Simulation summary

1. RuAl (CsCl prototype), Σ3 (112)[11̄0] symmetric tilt grain boundary, Si on Ru site, replacing Ru at the most compressed boundary site, coverage of one solute atom per 0.87 nm²: r²SCAN (remark: not checked against measurements; the host has moments that may be an artifact) E_seg vs. substitutional solute in bulk RuAl (E_seg < 0: segregation favored) 0.49 eV